{"compound": "Al1 Ba2 H7", "space_group": "C2/c, #15", "method": "r2SCAN", "electron effective mass at 11° from [101] [m₀]": 0.83, "electron effective mass at 19° from [10−1] [m₀]": 2.0, "electron effective mass along [010] [m₀]": 2.9}
{"compound": "Ga1 Ir2 Mn2 Si1 Ti2", "space_group": "P-4m2, #115", "method": "r2SCAN", "mean atoms-in-molecules (AIM) charge on Ti [e]": 1.43, "mean atoms-in-molecules (AIM) charge on Mn [e]": 0.05, "mean atoms-in-molecules (AIM) charge on Ir [e]": -1.80, "mean atoms-in-molecules (AIM) charge on Ga [e]": 0.29, "mean atoms-in-molecules (AIM) charge on Si [e]": 0.34}
{"compound": "Ba6 Mn5 O15", "space_group": "R32, #155", "method": "r²SCAN+U", "electron DOS mass mde [m₀]": 4.3, "effective density of states at the conduction band edge at 300 K [per cm³]": 2.3e+20, "gap to the next-higher conduction band in the same spin channel [eV]": 0.00, "effective mass of a hole (m*h) [m₀]": 41, "density-of-states mass md* for holes [m₀]": 19, "effective density of states in the valence band at 300 K [per cm³]": 2.1e+21}
{"compound": "Au1 Mn1 Sb1", "space_group": "F-43m, #216", "method": "r2SCAN", "total DOS at the Fermi energy calculated with SOC [per eV per atom]": 0.06}